DFT results

| crystal | space group | case | theory | remark | result |
|---|---|---|---|---|---|
| I atom adsorbed on the Al/Ir-terminated (110) surface of IrAl | - | - | detailed balance with unit sticking on optB88-vdW//rev-vdW-DF2 | the same calculation in rev-vdW-DF2 missed its lab check on binding energies | lg(k_des/s⁻¹) at T = 200 °C -15.9; lg(k_des/s⁻¹) at T = 300 °C -10.7; lg(k_des/s⁻¹) at T = 400 °C -7.0 |
| amorphous InGaZnO4 of low density (4.75 g/cm³) | - | metal with the most spin at an O vacancy holding one H (charge 0; with one electron trapped on metals) | LAK on r2SCAN geometries | not checked against measurements; a learned potential made the glass; the isotropic part lacks core polarization; such forms are almost never the stable ones; some sites may ionize in a larger cell | isotropic ¹¹⁵In hyperfine coupling (mean over 9 sites where that is In) 6048 MHz; lowest ¹¹⁵In Fermi contact hyperfine coupling over 9 sites where the metal in question is In 4222 MHz; ¹¹⁵In isotropic hyperfine constant A_iso (highest of the 9 sites at which that atom is In) 7918 MHz; scatter (1σ) of the isotropic ¹¹⁵In hyperfine coupling (over 9 sites where that is In) 1301 MHz; isotropic ¹¹⁵In hyperfine coupling (mean over the 4 sites where it's bonded to 3 O) 6599 MHz; isotropic ¹¹⁵In hyperfine coupling (mean over the 3 sites where it's bonded to 4 O) 5599 MHz |
| Mo(110), with half a layer of O in threefold hollows (2×1) | - | band of the antisymmetric Mo-O stretch of O bonded to three Mo (the lower in wavenumber of 2 such; 8 modes per cell), 1.1 nm² supercell | r2SCAN+rVV10 | - | average interatomic distance in the bonds that stretch 2.048 Å; Cartesian spring constant between the bonded atoms along the internuclear axis 8.6 eV/Å² |
| V_O with 2 added F near the a-HfO2/a-In2O3 interface | - | 6.5 angstroms inside the In2O3 (amorphous) from interface 1 | HSE06 | one site in one model; this method missed its lab check | isotropic O-17 hyperfine coupling constant of the atom with the largest spin density, charge state +1 -37.3 MHz |
| vapor-phase BF2(OH) splitting into neutral BF2 and OH fragments | - | - | r2SCAN-D4//ωB97X-D3(BJ) | not checked against measurements | ΔE_diss(0 K) 6.19 eV |
| bare W(110) | - | tris(dimethylamino)silane adsorbed on a full inhibitor layer of butanethiol (bound by BuSH → C4H9* + S* + ½ H2; 2.7 per nm²), less one molecule per cell,, 1.48 nm² cell | transition-state theory on r2SCAN+rVV10 | not checked against measurements; with estimated vibrations | Arrhenius activation energy of molecular desorption at 250 °C 0.83 eV; log10 of the prefactor of molecular desorption in s⁻¹ at 250 °C 18.3; log10 k_des (k_des in s⁻¹) for desorption of the intact molecule at 150 °C 8.5; log10 k_des (k_des in s⁻¹) for desorption of the intact molecule at 250 °C 10.4; log10 k_des (k_des in s⁻¹) for desorption of the intact molecule at 350 °C 11.6 |
| carbon | Fd-3m | N substituting for C at the (111) coherent twin boundary, net charge +1 e | HSE06 on r2SCAN geometries | not checked against measurements | E_seg at the site nearest the fault plane, negative for binding 0.013 eV; ΔE_seg (most favorable site near the fault, negative = segregation favored) -0.002 eV |
| splitting of InCl3(OH2)⁺ in vacuum into neutral InCl3 and the H2O cation | - | - | ωB97M-V//ωB97X-D3(BJ) | not checked against measurements | dissociation energy (T = 0 K) 2.96 eV |
| quartz (silica) | P3_221 | substitutional carbon on the oxygen site, net magnetization 1 μB (q = +1), 2 μB (q = 0), metastable geometry for q = 0 | r2SCAN | one charge is never the lowest (negative U) | configuration-coordinate difference ΔQ between the q = +1 and q = 0 equilibrium geometries 10.48 amu^½ Å; maximum atomic displacement between charge states +1 and 0 0.82 Å |
| Fe-substituted wurtzite AlN (16.7% cation-site substitution) | - | zero stress, single Al40Fe8N48 SQS, monodomain state | r2SCAN+rVV10 | this method missed its lab check; an electronic state is unsure | d33 5.4 pm/V; d31 -2.3 pm/V; d15 -2.4 pm/V; d33,f with in-plane substrate clamping, along c 3.90 pm/V |
| substitutional fluorine impurity (F_O) in amorphous In-Ga-Zn-O of composition In:Ga:Zn = 3:1:1 | - | O site, d(O–Ga) = 1.85, 1.95 Å and d(O–In) = 2.16 Å in the pristine structure, EF = E_CBM, chemical potentials from ½F2 and ½O2 | DD-PBE0 | a learned potential made the glass; not checked against measurements; one site in one model | defect formation energy, q = +1 -1.74 eV; defect formation energy, q = -1 0.72 eV |
| Si(111), with one F on each top Si atom | - | etch step (*Si)3Si• + Br2(g) → (*Si)3SiBr + Br(g) (the dangling bond taking Br from Br2), 1.15 nm² cell | RPBE//r2SCAN+rVV10 | not checked against measurements | product desorption energy 0.03 eV |
| amorphous indium gallium oxide with an atomic In:Ga ratio of 1:2 | - | Ga atom (bonded to 6 O; 3.91 Å from the defect) at interstitial H (charge -1; as H on metal; nearest metals In at 1.8 Å, Ga at 1.9 Å, Ga at 3.2 Å, In at 3.3 Å and Ga at 3.7 Å) | LAK on r2SCAN geometries | such values missed their lab check; a learned potential made the glass; usually not the lowest form at this charge | ⁷¹Ga NMR quadrupolar coupling parameter C_Q -20.3 MHz |
| AlN(10-10) with each surface Al terminated by one F and each surface N by one H | - | etch step *AlF + *N + HF(g) + HF(g) → *AlF-F + *N-H + HF(g) (HF splitting its H-F bond over AlF and N, with a second HF as the proton's relay), 0.93 nm² supercell | r2SCAN+rVV10 | - | position of the slab's highest filled level prior to reaction, with the vacuum level set to zero -8.55 eV; energy of the lowest unoccupied state of the initial slab, referenced to vacuum -3.28 eV; position of the slab's highest occupied electronic level after the step and loss of any gaseous product (vacuum level set to zero) -8.51 eV; E_LUMO − E_vac of the slab (after the step, any gaseous product desorbed) -3.25 eV |
| ordered Hf0.5Zr0.5O2 | Pc | nitrogen interstitial, polar orthorhombic phase, Hf and Zr in alternate (001) planes, charge -1, at a 3-fold site of O, C1 symmetry, local vibrational mode: the only one, mainly a stretch of O-N | HSE06 at r2SCAN's lattice | its lab check passed, but had no case like this | mode frequency (harmonic) 982 cm-1 |
| Cl on Se's site beside Cl on Se's site in the same plane in free-standing monolayer 2H-WSe2 | - | - | dielectric-dependent range-separated hybrid r2SCAN | such values missed their lab check | transition level ε(0/-1) measured from the VBM 2.06 eV; transition level ε(0/-1) measured down from the CBM 0.52 eV; position of the 0/-1 defect transition level relative to E_vac -3.71 eV |
| 5-monolayer-thick WS2 film stacked AbA/BcB/AbA/BcB/AbA | - | stacking order: bottom → top, anions: uppercase | HSE06 on r2SCAN+rVV10 geometries | not checked against measurements | K-point conduction-band minimum (CBM) measured from the upper-surface vacuum level -3.805 eV; proportion of the conduction-band-edge state localised in layer 1 from the bottom 0.00 %; proportion of the conduction-band-edge state localised in layer 2 from the bottom 0.00 %; proportion of the conduction-band-edge state localised in layer 3 from the bottom 100 %; proportion of the conduction-band-edge state localised in layer 4 from the bottom 0.00 %; proportion of the conduction-band-edge state localised in layer 5 from the bottom 0.00 % |
| elementary step *CH3NCH2 → *CH2NCH2 + *H on tetragonal-phase MoSi2(110) with mixed Mo/Si termination | - | - | rev-vdW-DF2 | not checked against measurements | reaction energy with each species adsorbed separately 0.48 eV |
| Nb(110) with 3.3 F per nm² on its terrace | - | etch step *NbO + *F → NbOF(g) (the Nb is an adatom, and takes F from the terrace), 1.23 nm² cell | RPBE//r2SCAN+rVV10 | not checked against measurements; its electronic state is in doubt | reaction energy with the products still adsorbed 0.01 eV; ΔE_rxn with the product adsorbed in its lowest-energy form found -0.39 eV |
| amorphous indium gallium oxide with an atomic In:Ga ratio of 3:1 | - | O atom (of a hydroxyl; neighbours In at 2.22 Å (which has 6 O), In at 2.26 Å (6 O), In at 2.60 Å (7 O); H at 0.975 Å; 0.97 Å from the defect) at interstitial H (charge +1; as a hydroxyl; nearest metals In at 2.6 Å, In at 2.7 Å, In at 2.8 Å, Ga at 2.9 Å and In at 3.5 Å) | HSE06 ΔSCF on r2SCAN geometries | a learned potential made the glass; without the cell's charged background, about 0.2 eV higher per unit of positive charge | O 1s core-level shift (CLS) from the mean O binding energy in the pristine film 1.54 eV |
| Si0.5Ge0.5(100)-(2×1), with one F on each dimer atom | - | etch step F(g) → F (on the site's own Si), with the surface's Ge-Si (the named bond) parted (the first reaction of F• near the Si-Ge back bond of (*Ge)2SiF2; once the site has reacted with 1 F2), at a site where one Si atom starts bonded to F at 1.58, F at 1.59, Ge at 2.37, Ge at 2.37 Å, 1.22 nm² cell | RPBE//r2SCAN+rVV10 | not checked against measurements; a structure isn't fully relaxed; its electronic state is in doubt; one random arrangement of the alloy | energy of the product relative to the separated reactants -4.02 eV |
| Cu | Fm-3m | Al-Cl pair (Al on Cu's site and Cl on Cu's site), 108-site supercell, 2.94 Å apart, on lattice sites 2.53 Å apart, sharing no host neighbours | r2SCAN | - | d_min(Cl-Cu) 2.36 Å; off-center displacement of Cl 0.32 Å |
| aqueous cleavage of the Sn-O bond of Sn(CH3)(OH)2-OSn(OH)2CH3 (a cluster model of a tin-oxo resist) by two HF | - | pathway with the new ligand coordinating to the metal first, 3 additional explicit waters, preformed etchant complex at 1 mol/L | B3LYP-D4/C-PCM | this method missed its lab check; the metal has fewer neighbors than in many solids, so may react far more easily than its film; the metal may hold too few waters; ωB97M-V's barriers on metals are below measured ones; forms with a further bridge, which can be much lower, were left out | Gibbs free energy increase at 25 °C between the two points that define the ωB97M-V barrier 39.3 kJ mol⁻¹ |
| V(SiH3)2⁻ formation through loss of neutral SiH3 in DEA to gaseous V(SiH3)3 | - | - | CCSD(T)//ωB97X-D3(BJ) | not checked against measurements; some of this molecule's thresholds have a large triples correction | 0 K thermochemical threshold energy -0.15 eV |
| an adatom of Cl on free-standing monolayer 1T-SnSe2 | - | - | rev-vdW-DF2 | a carrier spreads over the cell; its spin or shape changed in this method; not checked against measurements | uncharged-defect formation energy (μ from Cl2 gas) 0.04 eV |
| a-TiO2 (4.1 OH/nm²) | - | reaction O-H* + Hf(NMe2)4 → O-Hf(NMe2)3* + HNMe2 (Hf(NMe2)4 = tetrakis(dimethylamido)hafnium) at a full inhibitor layer of acetic acid (bound by AcOH + OH* → C2H3O2* + H2O; 4.1 per nm²), less one molecule per cell,, lateral cell area 1.46 nm², under 10 Pa of gas | transition-state theory on r2SCAN+rVV10 | not checked against measurements; from a constrained structure, not a true saddle; one patch of a glass that a learned potential made; with estimated vibrations | lg(k_rev/s⁻¹), T = 250 °C 3.1; base-10 logarithm of the reactive sticking coefficient, 250 °C 0.0 |
| gas-phase reaction AsMe2(NMe2) → AsMe2 + NMe2 | - | - | CCSD(T)//PBE0-D3(BJ) | not checked against measurements | ΔH_diss(298 K) of the bond 243.7 kJ mol⁻¹ |
| gaseous TiCl2(NEtMe)⁺ | - | singlet, rearranged, cation of: dichloro(ethylmethylamido)titanium | ωB97X-D3(BJ) | - | zero-point energy 3.101 eV |
| erbium-doped GaN, rocksalt phase, doping level 41.7% of cation sites | - | stress-free, Ga28Er20N48 SQS supercell, one configuration | HSE06 on r2SCAN+rVV10 geometries | this method missed its lab check; 4f levels left out | calculated VBM–CBM gap (counting any defect levels) 2.55 eV |
| AlH2(acac) adsorbed on Al/Rh-terminated RhAl(110) | - | acac: acetylacetonate | detailed balance with unit sticking on r2SCAN+rVV10//rev-vdW-DF2 | the same calculation in rev-vdW-DF2 missed its lab check on binding energies | lg(k_des/s⁻¹) at T = 200 °C -21.0; lg(k_des/s⁻¹) at T = 300 °C -14.3; lg(k_des/s⁻¹) at T = 400 °C -9.6 |
| amorphous HfO2 film with TiN(001) top and bottom electrodes and 5.2 × 10¹⁴ cm⁻² of extra oxygen | - | Ti atom (bonded to 5 O at 1.87 to 2.16 Å and 1 N at 2.04 Å; 3.2 Å from the defect's centre; 2.0 Å into the amorphous HfO2 from the electrode's outer plane) at Al on N's site (0.7 Å outside the electrode's outer plane) in a stack | PBEsol ΔSCF on r2SCAN geometries | atoms' shifts narrowly missed their lab check; one small model of the interface; the stack has a lower, rebuilt form; includes a wider rearrangement of the stack; atoms move off their sites; a final state screened by an electron from the metal, up to 1 eV under the poorly screened one | Ti 2p core-level shift relative to the same atom in the defect-free structure 0.13 eV; ΔEB^initial(Ti 2p) vs. the same atom without the defect 0.31 eV; final-state relaxation contribution to the Ti 2p BE shift vs. the same atom with no defect -0.18 eV |
| bare C54-TiSi2(001) | - | reaction Ru(tmm)(CO)3 → Ru(tmm)(CO)2* + CO* (Ru(tmm)(CO)3 = tricarbonyl(trimethylenemethane)ruthenium) at a full inhibitor layer of aniline (bound by aniline → C6H6N* + H*; 4.5 per nm²), less one molecule per cell,, 1.57 nm² cell | rev-vdW-DF2//r2SCAN+rVV10 | not checked against measurements; a spectator ligand has slipped on or left its metal; from a constrained structure, not a true saddle; other bonds change too; the inhibitors move aside, over an unknown barrier; the slab has a lower form; the top may be a constrained point on the way into the layer | transition-state energy relative to the separated reactants 0.78 eV; activation barrier from the adsorbed state 1.35 eV; shift of the transition-state energy by the inhibitor, inhibited less uninhibited surface, each at its best site 3.04 eV |